compound & space group & case & theory & remark & isotropic component of the ¹⁷⁷Hf hyperfine tensor [MHz] & axial hyperfine constant b of hafnium-177 with A∥ = a + 2b [MHz] \\
\hline
monoclinic hafnia & - & pair made of a fluorine substitutional on oxygen and a nitrogen substitutional on oxygen, charge -1, spin 1/2, on the O site with 4 Hf at a mean 2.20 Å and the O site with 3 Hf at a mean 2.08 Å, about C1 symmetry, nucleus: Hf with 6 O at 2.07 to 2.28 Å and 1 F at 2.17 Å, with the most spin & DD-PBE0 on HSE06 geometries & hardly checked against measurements for such a metal; the orbital term is left out, and may be large; the isotropic part lacks core polarization & -10.3 & 7.61 \\
HfSiO4 & I41/amd & F on O's site, charge 0, spin 1/2, about Cs symmetry, nucleus: Hf with 8 O at 2.11 to 2.26 Å, 4.82 Å from the atom with the most spin & HSE & this charge is never the stable one; the isotropic part lacks core polarization & 18.2 & 1.22 \\